We ran r2SCAN+rVV10 on the reaction Si-O + HF → Si-F + H-O of one molecule with one Si-O bond in amorphous organosilica (SiCOH) with a quarter of its siloxane linkages replaced by Si-CH₂-Si (represented by Si₃₂C₁₆O₄₈H₃₂) (lowest-lying among such bonds considered) (remark: barely checked against measurements; the glass is a bond-switching model; probably about 0.2 eV too low, to judge by coupled cluster on molecules) and found that its transition-state energy relative to the gas-phase molecule and pristine glass is 0.38 eV. We ran r2SCAN+rVV10 on the reaction Mo(NtBu)2(NMe2)2 → Mo(NtBu)(NMe2)2* + NtBu* (Mo(NtBu)2(NMe2)2 = bis(tert-butylimido)bis(dimethylamido)molybdenum) at a full inhibitor layer of butylphosphonic acid (bound by BuPO3H2 → PC4H10O3* + ½ H2; 5.4 per nm²), less one molecule per cell, on clean W(110) surface (A = 1.48 nm² per cell) (remark: not checked against measurements; a surface atom is drawn up, over an unknown barrier; the reference layer relaxed to a lower form; the top may be a constrained point on the way into the layer) and found that its saddle-point energy relative to the isolated reactants is 9.29 eV and its TS energy on the inhibited surface relative to that on the uninhibited surface, each at its best site is 14.47 eV. We ran rev-vdW-DF2//r2SCAN+rVV10 on the reaction [C5H7O2]* + Ru(EtCp)(dmpd) → dmpd* + [C5H7O2]Ru(EtCp) (Ru(EtCp)(dmpd) = (2,4-dimethylpentadienyl)(ethylcyclopentadienyl)ruthenium) at a full inhibitor layer of acetylacetone (enol) (bound by Hacac + NH2* → C5H7O2* + NH3; 3.4 per nm²), less one molecule per cell, on a-Si₃N₄ slab terminated by NH₂ (4.3 nm⁻²) and NH (4.3 nm⁻²) (A = 1.16 nm² per cell) (remark: not checked against measurements; from a constrained structure, not a true saddle; its edge-sharing tetrahedra may be unusually reactive; one patch of a glass that a learned potential made; the slab has a lower form) and found that its saddle-point energy relative to the isolated reactants is 6.29 eV. We ran rev-vdW-DF2//r2SCAN+rVV10 on the reaction O-H* + Ru(EtCp)(dmpd) → O-Ru(EtCp)* + Hdmpd (Ru(EtCp)(dmpd) = (2,4-dimethylpentadienyl)(ethylcyclopentadienyl)ruthenium) at a full inhibitor layer of butylphosphonic acid (bound by BuPO3H2 + OH* → PC4H10O3* + H2O; 3.4 per nm²) on a-SiO₂ with an OH site density of 4.1 sites/nm² (A = 1.45 nm² per cell) (remark: not checked against measurements; from a constrained structure, not a true saddle; one patch of a glass that a learned potential made; the slab has a lower form) and found that its saddle-point energy relative to the isolated reactants is 3.02 eV, its ETS − EIS, with the adsorbed state as initial state (IS) is 3.85 eV and its TS energy on the inhibited surface relative to that on the uninhibited surface, each at its best site is 3.52 eV. We ran RPBE//r2SCAN+rVV10 on the etch step Cl(g) → Cl (on the site's own Si), with the surface's Ge-Si (the named bond) parted (the first reaction of Cl• near the Si-Ge back bond of (*Ge)(*Si)SiCl2; once the site has reacted with 1 Cl2; Ge in place of one of the site's Si neighbours) on Si(100)-(2×1), with one Cl on each dimer atom (1.18 nm² cell) (remark: r2SCAN+rVV10 missed its lab check on barriers; another bond may react more easily; includes the strain of a crowded layer; semilocal DFT tends to lower or remove radicals' barriers; the path was followed in a higher electronic state; the saddle may be that of another motion; without the halogen atom's spin-orbit coupling) and found that its ΔETS (relative to the separated reactants) is 0.08 eV. We ran r2SCAN+rVV10 on the reaction [C5H14NSi]* + Ru(EtCp)2 → EtCp* + [C5H14NSi]Ru(EtCp)* (Ru(EtCp)2 = bis(ethylcyclopentadienyl)ruthenium) at a full inhibitor layer of (dimethylamino)trimethylsilane (bound by SiMe3(NMe2) → SiC5H14N* + ½ H2; 1.9 per nm²) on clean Ru(0001) surface (A = 1.57 nm² per cell) (remark: not checked against measurements; from a constrained structure, not a true saddle) and found that its saddle-point energy relative to the isolated reactants is 4.40 eV and its ETS − EIS, with the adsorbed state as initial state (IS) is 5.04 eV. We ran r2SCAN+rVV10 on the reaction Si-O + H2O → Si-OH + H-O of one molecule with one Si-O bond in Hf₂Si₂O₅N₂ with an amorphous structure (one typical scissile bond of 1.59 Å, first coordination shell of the attacked Si: 4 O, of the leaving O: 1 Si and 1 Hf subtending 129°) (remark: barely checked against measurements; a learned potential made the glass; probably about 0.2 eV too low, to judge by coupled cluster on molecules; the search is unsure in glasses with a metal; the attacked bond doesn't fully break) and found that its transition-state energy relative to the gas-phase molecule and pristine glass is 1.97 eV. We ran optB88-vdW//r2SCAN+rVV10 on the reaction O-H* + MoOCl4 → O-MoOCl3* + HCl at a full inhibitor layer of bis(dimethylamino)dimethylsilane (bound by SiMe2(NMe2)2 + H* → SiC4H12N* + C2H7N; 1.8 per nm²) on amorphous Al2O3 with 7.2 OH per nm² (1.11 nm² cell) (remark: not checked against measurements; from a constrained structure, not a true saddle; one patch of a glass that a learned potential made; the products lie above the transition state; the slab has a lower form) and found that its saddle-point energy relative to the isolated reactants is -0.77 eV and its TS energy on the inhibited surface relative to that on the uninhibited surface, each at its best site is 0.43 eV. When the reaction Si-CH3 + H2 → Si-H + CH4 of one molecule with one Si-CH3 bond in methylated silica glass (SiCOH) with three Si atoms for every two methyl groups (simulation cell Si₂₇C₁₈O₄₅H₅₄) (single typical site: bond length 1.83 Å, Si under attack with 3 O and 1 C neighbors, departing C with 3 H and 1 Si neighbors and angles to the bond of 109°, 110° and 113°) is calculated with r2SCAN on r2SCAN+rVV10 geometries (remark: barely checked against measurements; the glass is a bond-switching model; other bonds change too; probably about 0.2 eV too low, to judge by coupled cluster on molecules), the transition-state energy relative to the gas-phase molecule and pristine glass is 3.07 eV and the transition-state energy above the molecule's lowest state beside the bond is 3.10 eV. We ran r2SCAN+rVV10 on the reaction Hf(NMe2)4 → HfC8H24N4(H)* (in which the surface's O-H bond parts, with what it took from the surface in brackets; Hf(NMe2)4 = tetrakis(dimethylamido)hafnium) at a full inhibitor layer of 1,2,4-triazole (bound by triazole + OH* → C2H2N3* + H2O; 4.2 per nm²) on a-HfO₂ with an OH site density of 6.7 sites/nm² (A = 1.19 nm² per cell) (remark: not checked against measurements; one patch of a glass that a learned potential made) and found that its saddle-point energy relative to the isolated reactants is -0.83 eV, its ETS − EIS, with the adsorbed state as initial state (IS) is 0.50 eV, its TS energy on the inhibited surface relative to that on the uninhibited surface, each at its best site is 1.62 eV and its adsorbed-product state energy with respect to the isolated reactants is -2.08 eV. When the reaction Se-Se + HF → Se-F + H-Se of one molecule with one Se-Se bond in GeSe₂ with an amorphous structure (at one 2.31 Å bond picked as typical, with the attacked Se bonded to 1 Se and 1 Ge, and the leaving Se to 1 Se and 1 Ge at an angle of 100° to the bond) is calculated with PBE0-D3(BJ) on r2SCAN+rVV10 geometries (remark: barely checked against measurements; a learned potential made the glass; probably about 0.2 eV too low, to judge by coupled cluster on molecules; the attacked bond doesn't fully break), the transition-state energy relative to the gas-phase molecule and pristine glass is 2.06 eV and the transition-state energy above the molecule's lowest state beside the bond is 2.41 eV. When the reaction Mo(PhEt)2 → C16H19Mo* + H* (by C-H scission; Mo(PhEt)2 = bis(ethylbenzene)molybdenum) at a full inhibitor layer of butanethiol (bound by BuSH → C4H9S* + ½ H2; 5.9 per nm²) on clean Mo(110) surface (A = 1.54 nm² per cell) is calculated with optB88-vdW//r2SCAN+rVV10 (remark: not checked against measurements; a structure isn't fully relaxed; from a constrained structure, not a true saddle; the inhibitors move aside, over an unknown barrier), the saddle-point energy relative to the isolated reactants is 4.12 eV and the TS energy on the inhibited surface relative to that on the uninhibited surface, each at its best site is 6.98 eV.